Calculated properties

formula, case, method, remark, result
Zn in place of Al at the 180° domain wall on (10-10) in wurtzite AlN, "the zigzag inversion boundary IDB*, charge -1, one defect per 185 Å² of wall", HSE06 on r2SCAN+rVV10 geometries, "not checked against measurements; uncorrected for its images' field, which can attract the wall", energy of attraction between the defect and the domain wall (negative if they repel) 0.053 eV; unsigned energy difference of the defect between the two domains 0.000 eV
180° domain wall on (100) in ferroelectric orthorhombic Pca2_1 HfO₂ with Mg substituted for Hf at the wall, "tetragonal pattern reversed, polar layers in register, charge -2, defect at (0, 0, 0) in the non-polar parent cell, one defect per 51 Å² of wall", PBEsol on r2SCAN+rVV10 geometries, "not checked against measurements; uncorrected for its images' field, which can attract the wall", energy of attraction between the defect and the domain wall (negative if they repel) 0.290 eV; unsigned energy difference of the defect between the two domains 0.001 eV
180° domain wall on (110) in ferroelectric orthorhombic Pca2_1 HfO₂ with Gd substituted for Hf at the wall, "tetragonal pattern reversed, polar layers in register, charge -1, defect at (0, 0, 0) in the non-polar parent cell, one defect per 73 Å² of wall", r2SCAN on r2SCAN+rVV10 geometries, "not checked against measurements; uncorrected for its images' field, which can attract the wall", energy of attraction between the defect and the domain wall (negative if they repel) 0.058 eV; unsigned energy difference of the defect between the two domains 0.002 eV
Ti_Al substitutional defect at the 180° DW on (10-10) in wz-AlN, "inversion domain boundary of zigzag IDB* type, charge state +1, wall area per defect 185 Å²", r2SCAN+rVV10, "not checked against measurements; uncorrected for its images' field, which can attract the wall", energy of attraction between the defect and the domain wall (negative if they repel) 0.061 eV; unsigned energy difference of the defect between the two domains 0.000 eV
vacancy on the O sublattice at the 180° ferroelectric domain wall on (100) in polar orthorhombic (Pca2₁) ZrO₂, "tetragonal pattern reversed, polar layers in register, charge 0, defect at (0.25, 0.25, 0.25) in the non-polar parent cell, 4-fold O site, one defect per 51 Å² of wall", r2SCAN+rVV10, not checked against measurements, energy of attraction between the defect and the domain wall (negative if they repel) 0.108 eV; unsigned energy difference of the defect between the two domains 0.004 eV
La_Al substitutional defect at the 180° DW on (10-10) in wz-AlN, "inversion domain boundary of zigzag IDB* type, charge state 0, wall area per defect 185 Å²", r2SCAN on r2SCAN+rVV10 geometries, not checked against measurements; a deeper place may be missing, energy of attraction between the defect and the domain wall (negative if they repel) 0.072 eV
180° domain wall on (010) in ferroelectric orthorhombic Pca2_1 Hf₀.₅Zr₀.₅O₂ with Zr substituted for Hf at the wall, "tetragonal pattern kept, polar layers in register, cations ordered in planes alternating along c, -1% biaxial strain across the polar axis, charge 0, defect at (0, 0, 0) of the non-polar parent cell, one defect per 53 Å² of wall", r2SCAN on r2SCAN+rVV10 geometries, not checked against measurements, energy of attraction between the defect and the domain wall (negative if they repel) 0.026 eV; unsigned energy difference of the defect between the two domains 0.000 eV
La in place of Hf paired with a vacancy of O at the 180° domain wall on (110) in polar orthorhombic (Pca21) Hf0.5Zr0.5O2, "with the tetragonal pattern reversed and the polar layers in register, cations ordered in planes that alternate along c, charge +1, defect at (0, 0, 0) and (0.25, -0.25, -0.25) of the non-polar parent's cell, 3-fold O site, one defect per 74 Å² of wall", LDA on r2SCAN+rVV10 geometries, "not checked against measurements; the defect changes its form as the wall passes; a layer can be half reversed, so the wall's places are only nominal; the wall slides freely from some places; the wall is held partway through a step, so it depends on the defects' spacing; uncorrected for its images' field, which can attract the wall", energy of attraction between the defect and the domain wall (negative if they repel) 0.647 eV